r2SCAN+rVV10 run on SbTeAt in #12 finished: energy offset between the first and second valence bands = 0.03 eV
r2SCAN run on CsAsP2O8 in #147 finished: energy offset between the first and second valence bands = 0.00 eV
r2SCAN+rVV10 run on Rb2Ag2SnCl6 in #12 finished: energy offset between the first and second valence bands = 0.85 eV
r2SCAN run on SrIn2N2 in P63/mmc finished: energy offset between the first and second valence bands = 0.56 eV
r2SCAN+rVV10 run on BaCaAsH in #186 finished: energy offset between the first and second valence bands = 0.02 eV
r2SCAN run on Ba2BN2Cl in #214 finished: energy offset between the first and second valence bands = 0.00 eV
r2SCAN+rVV10 run on Fr2KScCl6 in #225 finished: energy offset between the first and second valence bands = 0.00 eV
r2SCAN+rVV10 run on Ca3In2As4 in #15 finished: energy offset between the first and second valence bands = 0.40 eV
r2SCAN run on Al2O3 (alumina) in #148 finished: energy offset between the first and second valence bands = 0.00 eV
r2SCAN run on BaSc2Si3O10 in #11 finished: energy offset between the first and second valence bands = 0.00 eV
r2SCAN+rVV10 run on C6H11NO3S in #5 finished: energy offset between the first and second valence bands = 0.24 eV
r2SCAN+rVV10 run on C5H2Cl2N4 in #19 finished: energy offset between the first and second valence bands = 0.00 eV